| Compound | Symmetry | Case | Functional | Remark | Result |
|---|---|---|---|---|---|
| reaction CHOH* → CH* + OH* on Al/Cu-terminated η2-CuAl(001) (axes b < c < a) | - | - | optB88-vdW//rev-vdW-DF2 | the same calculation in rev-vdW-DF2 missed its lab check | barrier height from the adsorbed reactant to the transition state 0.19 eV |
| rock-salt magnesium monoxide | - | Sc–B defect pair (Sc(Mg)–B(Mg)), charge +1, Cs symmetry, local vibrational mode: the 3rd highest of 3 | r²SCAN | - | angle between ⟨100⟩ and the displacement of the defect B atom 12 deg |
| monoclinic hafnium(IV) oxide | P2_1/c, no. 14 | Ta–Sn defect pair (Ta(Hf)–Sn(Hf)), spin state with total moment 1 μB for defect charge -2 and 2 μB for defect charge -3 | DD-r²SCAN | the pair isn't bound at some charges; the host also self-traps holes; such values missed their lab check | Eem for hole capture at q = -3 (vertical, if radiative) 5.10 eV |
| α-quartz silicon(IV) oxide | P3_221, no. 154 | Li–S defect pair (Li(i)–S(O)), spin state with total moment 0 μB for defect charge +1 and 1 μB for defect charge 0 | HSE06 | a lower electronic state was found; one charge is never the lowest (negative U); the pair isn't bound at some charges; one vibration describes it poorly; from an extrapolated curve; such barriers missed their lab check, and real ones can be far lower | classical barrier to electron trapping by the defect in charge state +1, from configuration-coordinate curves 0.82 eV; non-radiative electron-capture barrier by Marcus theory, starting from charge state +1 0.56 eV; Marcus-theory energy barrier to hole capture, initial charge 0 0.56 eV |
| amorphous multicomponent oxide with In, Ga and Zn cations in a mole ratio of 2:3:1 | - | Ga atom (bonded to 4 O at 1.84 to 1.92 Å) (the lower in coupling of 2 such), defect-free quenched configuration #7 | LAK on r²SCAN geometries | such values missed their lab check; a learned potential made the glass | ⁷¹Ga QCC (C_Q) -15.2 MHz |
| zinc-blende gallium monoarsenide | F-43m, no. 216 | Zr atom occupying a Ga lattice site, uncharged, spin moment 1 μB per defect, 1e20 defects per cm³ | HSE06 (partly with r²SCAN force constants) + T-matrix and Boltzmann transport | the same calculation in r2SCAN missed its lab check; leaves out scattering by the defect's spin or reorientation; from a small supercell, whose images affect the defect strongly | average phonon-defect relaxation rate 1/τ at 0.5 THz, force-constant change only 0.59 ns⁻¹; average phonon-defect relaxation rate 1/τ at 1 THz, force-constant change only 26 ns⁻¹; average phonon-defect relaxation rate 1/τ at 1.5 THz, force-constant change only 110 ns⁻¹; average phonon-defect relaxation rate 1/τ at 2 THz, force-constant change only 120 ns⁻¹; average phonon-defect relaxation rate 1/τ at 3 THz, force-constant change only 42 ns⁻¹; average phonon-defect relaxation rate 1/τ at 4 THz, force-constant change only 3.9 ns⁻¹ |
| aqueous-phase intermediate of the oxidation of GeH2(SiH3)-SiH3, a SiGe cluster model, at its Ge-Si bond by H2O2 | - | 1 further explicit water, etchant at 1 mol/L, multistep oxidation; at this point: with the bond whole | ωB97M-V/SMD//B3LYP-D4 | - | Wiberg bond order between the central Ge and the leaving Si 0.95; IAO atomic charge at the Ge centre 0.02 e; net atomic charge of the leaving Si from IAO population analysis 0.56 e |
| H adatom on a freestanding WSi2N4 monolayer | - | - | HSE06 | such sites, shapes and spins missed their lab check | total spin magnetization for charge state +1 0.0 Bohr magnetons; nearest-neighbor H–N distance in charge state +1 1.03 Å; vertical height of H above the outermost atomic layer of the monolayer, charge state +1 1.08 Å; QB(H) at q = +1 0.45 e; total spin magnetization for charge state 0 1 Bohr magnetons; nearest-neighbor H–Si distance in charge state 0 1.47 Å |
| wurtzite zinc monoxide | - | vacancy–Ga defect pair (Vac(Zn)–Ga(Zn)), spin state with total moment 2 μB for defect charge +1 and 1 μB for defect charge 0 | DD-r²SCAN | such values missed their lab check | full width at half maximum of the emission band at 0 K for electron capture at charge +1 0.45 eV |
| solid Fe(C8H7F3NOS)2 (C8H7F3NOS has SMILES Cc1nc(C=C([O-])C(F)(F)F)sc1C) | - | molecular crystal, space group C2/c, 4 formula units per primitive cell | r²SCAN+rVV10//rev-vdW-DF2 | the same calculation in rev-vdW-DF2 missed its lab check on differences between like compounds; melting and decomposition are ignored | decimal logarithm of the saturated vapour pressure in Pa at 25 °C -10.7; decimal logarithm of the saturated vapour pressure in Pa at 150 °C -1.9; decimal logarithm of the saturated vapour pressure in Pa at 200 °C 0.4; decimal logarithm of the saturated vapour pressure in Pa at 250 °C 2.1; solid–vapour equilibrium temperature at 1 Torr 523 K |
| gas-phase dissociative ionization e⁻ + Co(vtms)(CO)2(NO) → Co(CO)2(NO)⁺ + SiMe3(vinyl) + 2 e⁻ | - | vtms: vinyltrimethylsilane | B2GP-PLYP-D3(BJ)//ωB97X-D3(BJ) | not checked against measurements | Eth (thermochemical, 0 K) 8.67 eV |
| unpassivated clean GaN(11-20) surface | - | neutral Sb atom on N's site, 1.14 nm² surface cell | rev-vdW-DF2//r²SCAN+rVV10 | r2SCAN+rVV10 missed its lab check | segregation energy E(top atomic layer) − E(atomic layer 5) -5.89 eV; layer-5-to-layer-4 segregation energy, negative if favored -0.14 eV |
| one Ar atom on free-standing monolayer 1H-MoS2 with two S vacancies, one in each face and as close as they can be | - | - | HSE06-D3(BJ) on r²SCAN+rVV10 geometries | r2SCAN+rVV10 missed its lab check on the few such cases measured; bonds of the sheet break open; new bonds form within the sheet; partly strain, at r2SCAN+rVV10's lattice constant | relative energy of the membrane-crossing TS (free gas + sheet = 0) 5.49 eV; through-plane migration barrier (physisorbed state → TS) 5.68 eV |
| C2H5* → CH3* + CH2* on Al-terminated NiAl(100) | - | - | harmonic transition-state theory on rev-vdW-DF2 | this method missed its lab check on barriers | lg(k_fwd/s⁻¹) at 200 °C -4.5; lg(k_fwd/s⁻¹) at 300 °C -1.4; lg(k_fwd/s⁻¹) at 400 °C 0.7; log10 kb (s⁻¹ per site, unit coverages) at 300 °C -7.6 |
| 7.5 HBr nm⁻² on initially bare hexagonal La2O3(0001) | - | 1.20 nm² surface cell | r²SCAN+rVV10 | a rebuilt layer, which a real surface needn't reach | mean net atomic charge (Bader) of added H with 1 O neighbors 0.57 e; d_H-O (avg.), added H bound to 1 O 0.973 Å |
| amorphous multicomponent oxide with In, Ga and Zn cations in a mole ratio of 1:4:1 | - | O atom (neighbours Ga at 1.91 Å (which has 6 O), Zn at 1.99 Å (5 O), In at 2.10 Å (6 O)), defect-free quenched configuration #4 | LAK ΔSCF on r²SCAN geometries | not checked against measurements; a learned potential made the glass | O 1s BE shift vs. mean O BE of the defect-free film -1.02 eV |
| isolated Al(ads) on biaxially strained Ti(0001) (ε = −3%, compressive) | - | - | transition-state theory on PBEsol | not checked against measurements; the search for paths was incomplete; probably depends on the cell's size; the program warned about an electronic state; the clean slab's structure differs between functionals; only a scale, as the barrier is under 3 kT | single-path hopping rate in the most favorable direction at 25 °C 1.4e+12 s⁻¹; single-path hopping rate in the most favorable direction at 100 °C 1.7e+12 s⁻¹; single-path hopping rate in the most favorable direction at 250 °C 2.2e+12 s⁻¹; single-path hopping rate in the most favorable direction at 400 °C 2.5e+12 s⁻¹ |
| BN | F-43m | C on B's site next to a vacancy of N, charge +1, spin 1/2, about C3v symmetry, nucleus: B with 4 N at 1.56 to 1.57 Å, 5.25 Å from the atom with the most spin, mean of 3 alike | r²SCAN on HSE06 geometries | in a test radical the isotropic part was over 25% off the all-electron value | isotropic hyperfine parameter a for ¹¹B 3.22 MHz; axial part b of the boron-11 hyperfine tensor (where A∥ = a + 2b) 0.55 MHz |
| homogeneous gas-phase protolytic reaction between Ir(CH3O)F5 and CH3OH producing Ir(CH3O)2F4 and HF | - | - | transition-state theory with Eckart tunneling on ωB97M-V//ωB97X-D3(BJ) | this method missed its lab check on rates; one step's saddle wasn't found in DFT; strong spin-orbit coupling is left out | log₁₀[k∞(100 °C)/(cm³ molec⁻¹ s⁻¹)] -21.2; log₁₀[k∞(200 °C)/(cm³ molec⁻¹ s⁻¹)] -19.6; log₁₀[k∞(300 °C)/(cm³ molec⁻¹ s⁻¹)] -18.4; log₁₀[k∞(400 °C)/(cm³ molec⁻¹ s⁻¹)] -17.6 |
| a-InGaO (In:Ga = 1:1) | - | nearest metal to an H on metal at an O vacancy holding two H (charge 0) | r²SCAN ΔSCF | not checked against measurements; a learned potential made the glass; some sites include a lasting rearrangement of the glass | ΔEB(Ga 2p) relative to the Ga average in the defect-free film (mean of 9 sites where the atom is Ga) -0.11 eV; lower end of the range of Ga 2p binding-energy shifts ΔEb at 9 Ga sites (zero at the Ga mean of the film without defects) -0.43 eV; shift in Ga 2p core-electron binding energy (ΔCEBE) from the Ga average of the film without defects, maximum of 9 gallium sites 0.23 eV; 1σ spread of the Ga 2p core-level binding-energy shift over 9 sites where that atom is Ga 0.23 eV; relative Ga 2p binding energy (Ga mean in the defect-free film set to zero), mean across the 6 sites with 3 O + 1 H coordination 0.01 eV; relative Ga 2p binding energy (Ga mean in the defect-free film set to zero), mean across the 3 sites with 4 O + 1 H coordination -0.33 eV |
| the aqueous equilibrium [Ag(C3H3O4)(H2O)2] ⇌ [Ag(C3H2O4)(H2O)2]⁻ + H⁺ | - | ligand, in any protonation state: malonate | r²SCAN-D4/SMD//B3LYP-D4 with no outer waters and a literature proton hydration energy | the same calculation in ωB97M-V/SMD missed its lab check; the method's mean absolute error on like measurements is 4.0 log units | ionisation constant pKa at 25 °C 9.0 |
| homogeneous gas-phase protolytic reaction between Sn(CH3)4 and HBr producing Sn(CH3)3Br and CH4 | - | - | PW6B95-D3(BJ)//ωB97X-D3(BJ) | the same calculation in ωB97M-V missed its lab check on activation energies | ΔH‡ (298 K, singlet path, vs. separated reactants) 70.6 kJ/mol |
| interfacial Zn in the Cu(111)/TaN(111) coincidence cell (rocksalt TaN terminated by Ta) | - | solute at the most open of the Cu sites, 0.72 nm² of interface per solute, matching 13:9 surface unit cells, rotated 13.9°, TaN at -2.3% and -2.3% strain | r²SCAN | not checked against measurements; an idealized interface, with no sites tried inside the TaN; the partner has distorted | impurity segregation energy with respect to the substitutional position in bulk Cu (negative = attractive) -0.06 eV |
| hydroxylated α-Al2O3(0001), with 15.3 bridging OH per nm² | - | reaction W(CO)6 → W(CO)5* + CO (neutral ligand's displacement), 1.37 nm² cell | transition-state theory on rev-vdW-DF2//r²SCAN+rVV10 | not checked against measurements; a lower path may exist | base-10 logarithm of the per-site rate (s⁻¹, per free site) of barrier crossing from the gas at 1 Torr and 100 °C -16.9; base-10 logarithm of the per-site rate (s⁻¹, per free site) of barrier crossing from the gas at 1 Torr and 200 °C -13.1; base-10 logarithm of the per-site rate (s⁻¹, per free site) of barrier crossing from the gas at 1 Torr and 300 °C -10.6; base-10 logarithm of the per-site rate (s⁻¹, per free site) of barrier crossing from the gas at 1 Torr and 400 °C -8.8; log10 k_ads→TS (k in s⁻¹) at 100 °C -9.0; log10 k_ads→TS (k in s⁻¹) at 200 °C -4.3 |
| reaction SiH2I2* → SiH2I* + I* on Si-terminated MnP-type RhSi(011) (axes b < a < c) precovered with 4.4 PF3 per nm² | - | surface cell area 1.58 nm² | rev-vdW-DF2 | this method missed its lab check on clean surfaces' barriers; it binds differently on the clean surface | transition-state destabilization relative to the clean surface, both energies referenced to the gas (positive = less stable) 1.11 eV |
| gaseous HfC10H27N3Si in the saturated vapor over solid Hf2(C6H15NSi)2(NMe2)4 (C6H15NSi has SMILES CC(C)(C)[Si](C)(C)[N-2]) | - | molecular crystal, space group P21/c, 2 formula units per primitive cell | r²SCAN-D4//rev-vdW-DF2 | the same calculation in rev-vdW-DF2 missed its lab check on differences between like compounds; melting and decomposition are ignored; this method overstates metal-organics' vapor pressures, on average over tenfold | equilibrium mole fraction at the temperature corresponding to a vapor pressure of 1 mmHg 1.2e-31 |
| amorphous In-Zn oxide (In:Zn = 5:1) | - | mean spectrum of 8 random O atoms, defect-free, quenched sample 1, 1 eV broadening, energy scale calibrated to ZnO's measured peak | r²SCAN with a full core hole | such values missed their lab check; a learned potential made the glass | X-ray absorption onset E_onset at the O K edge (0.25 Mb criterion) 531.42 eV; O K-edge XAS centroid (528–548 eV) 538.23 eV; 1st peak energy in O K-XANES (of 2 peaks) 533.1 eV; energy of the 2nd of 2 peaks in the O K-edge XANES 537.3 eV |
| bilayer of PtSSe (Se-Pt-S from the bottom) on PtSSe (S-Pt-Se from the bottom) in AbC CaB stacking | - | anion positions in capital letters, lowest atomic plane first | rev-vdW-DF2 | not checked against measurements; sensitive to the choice of valence shells | interlayer sliding energy measured from the AbC AbC registry 92.57 meV per unit cell; interlayer distance between facing atomic planes 3.737 Å |
| Sn impurity in the Σ = 7 (0001) twist grain boundary of hcp ruthenium | - | replacing Ru, 0.75 solute atoms per nm² | PBEsol + Landauer transport | the same calculation in r2SCAN missed its lab check on pure metals' clean boundaries; may not be converged | ΔγGB (specific resistance change from the clean GB) 0.062 fΩ m²; specific resistance (resistance × area) 0.687 fΩ m²; electron reflection coefficient R (mean) 53.5 %; Landauer conductance per unit area 0.7792 ×10¹⁵ S/m² |
| ruthenium monoaluminide (RuAl) | Pm-3m, no. 221 | Sb impurity, chemical potentials bounded by the elemental phases or spontaneous vacancy formation, competing compounds not considered | r²SCAN | this method missed its lab check; may not be converged with the cell's size; this route is in doubt | Q (V_Ru mechanism, equilibrium, Ru-rich, from the most stable site) 5.84 eV; Q (V_Ru mechanism, equilibrium, Al-rich, from the most stable site) 2.52 eV |
| the gas-phase dissociative ionization e⁻ + V(NtBu)F3 → V(NtBu)F2 + F⁺ + 2 e⁻ | - | - | B2GP-PLYP-D3(BJ)//ωB97X-D3(BJ) | not checked against measurements; the double hybrid and the other functionals disagree; spin-contaminated | Eth (thermochemical, 0 K) 23.57 eV |
| bulk solid phase of Ga2O3 | C2/m | etch reaction 1/2 Ga2O3(s) + 3 HCl(g) + 2 CH3CN(g) → GaCl3(CH3CN)2(g) + 1.5 H2O(g) | rev-vdW-DF2//r²SCAN+rVV10 | only r2SCAN+rVV10 has a lab check's verdict | overall reaction energy, normalized per atom removed -1.18 eV |